We ran HISS+SOC on the (11-20) surface plane of rhombohedral MgHg3S3Se in #160 (10.4 Å film) and found that its calculated smallest direct gap is 1.914 eV. We ran MACE-MPA-0 (machine-learned potential) on the neutral Mn_{Rh} defect in cubic ZrMnRh2 in #225 (32-atom cell, from the pure elements) and found that its energy of formation is 1.65 eV. When Ga substituting for Sn in Ta2SnO6 in C2/c (1 in 4) is calculated with r2SCAN meta-GGA (remark: doubtful), the maximum atom-resolved spin moment is 0.187 Bohr magnetons. When Y2AgSn in P4/mmm is calculated with LDA+SOC (remark: doubtful: it includes the strain energy of another functional's geometry), the formation enthalpy is -0.54 eV atom⁻¹. When triclinic Cs2Ti2TeSe3 in #1 is calculated with SevenNet-0 (machine-learned potential), the bulk modulus is 12 GPa. When the Al_{Pt} defect (5-fold site) in orthorhombic LaPt2Ga in #62 (1 in 16) is calculated with PET-MAD-S 1.6 (machine-learned potential), the ΔE_sub is 1.12 eV. When TlSe-type In0.5Ga0.5Se is calculated with r2SCAN meta-GGA, the volume per atom is 25.8 Å3/atom. When monoclinic IrInO4 in #14 is calculated with r2SCAN meta-GGA, the DOS within ~0.4 eV of E_F is 0.498 states/eV per atom. We ran r2SCAN meta-GGA on the (0001) surface plane of hexagonal trilithium arsenide (Li3As) in #194 (11.7 Å film) and found that its VBM depth below vacuum is 3.07 eV. When the neutral Va_{O} defect (next to 1 V) in tetragonal VNbW2O10 in #99 (28-atom cell) is calculated with HSE06 hybrid DFT, the calculated widest band gap in the vicinity of the Fermi level is 1.717 eV, the calculated HOMO-LUMO gap is 0.942 eV, the total spin moment m_s of the cell is 2 Bohr magnetons and the maximum atom-resolved spin moment is 1.989 Bohr magnetons. We ran DFT (PBEsol) on Pd6SnSb2 in P-62m and found that its bulk modulus is 155 GPa. We ran r2SCAN meta-GGA on a neutral Mn-on-Cr antisite in a sheet of CrMnSe4 (36-atom cell) and found that its DOS within ~0.4 eV of E_F is 0.298 states/eV per atom, its DOS spin polarization near E_F is 56.67 %, its total spin moment m_s of the cell is 32.72 Bohr magnetons and its maximum atom-resolved spin moment is 3.316 Bohr magnetons. When the neutral Rh_{Mg} defect in tetragonal MgRh2Si in #123 (32-atom cell, from the pure elements) is calculated with PET-OMat-S (machine-learned potential), the energy of formation is 0.96 eV. We ran DFT-LDA on the (100) surface plane of orthorhombic K2PdS2 in #55 (13.6 Å film) and found that its electron affinity (EA) is 3.40 eV. When C substituting for Se (site 1 of 3) in HfSe3 in P21/m (1 in 24) is calculated with rev-vdW-DF2 (remark: doubtful: it includes the strain energy of another functional's geometry), the ΔE_sub is 3.68 eV. We ran GAM on the Sb_{Se} defect in rhombohedral BaSrSe2O6 in #148 (1 in 8) and found that its calculated widest band gap in the vicinity of the Fermi level is 3.013 eV and its calculated HOMO-LUMO gap is 0.652 eV. When the neutral Vac_{P} defect (site 2 of 2) in orthorhombic In2Ga2P3As in #38 (32-atom cell) is calculated with r2SCAN+D3(BJ)-ATM (remark: doubtful: the moment doesn't fit the electron count, so bands are partly filled on this k-mesh), the total spin moment m_s of the cell is 0.889 Bohr magnetons and the maximum atom-resolved spin moment is 0.098 Bohr magnetons. We ran HISS on rhombohedral YAuO2 in #166 and found that its calculated electronic band gap is 3.95 eV. When the (11-20) surface plane of trigonal YAgSe2 in #164 (12.1 Å film) is calculated with optB88-vdW, the VBM depth below vacuum is 5.50 eV. When a neutral In vacancy (site 1 of 5) in In5GaAl2As8 in Pm (32-atom cell, from the pure elements) is calculated with DFT (PBEsol) (remark: doubtful), the energy of formation is 3.12 eV. We ran r2SCAN meta-GGA on the Sb_{Mo} defect in trigonal TaWMoN3 in #143 (1 in 6) and found that its a is 5.186 Å, its lattice parameter c is 2.911 Å, its ⟨d_NN⟩ (dopant site, 6-fold coordination) is 2.327 Å and its ΔV_atom/V_atom is 2.510 %. When LiFeHfTiO6 in R3 is calculated with HSE06 hybrid DFT, the net magnetic moment μ is 0.50 μB per atom. When Ir substituting for Si (site 2 of 2) in coesite (SiO2) in C2/c (1 in 8) is calculated with B3PW91, the calculated widest band gap in the vicinity of the Fermi level is 2.588 eV, the calculated HOMO-LUMO gap is 2.588 eV, the total spin moment m_s of the cell is 1 Bohr magnetons and the maximum atom-resolved spin moment is 0.643 Bohr magnetons. In experiments on undoped SiO2 (phase not stated), the band gap is 9.0 eV (indirect). When orthorhombic Ti5As2S in #55 is calculated with BEEF-vdW, the DOS within ~0.4 eV of E_F is 0.792 states/eV per atom.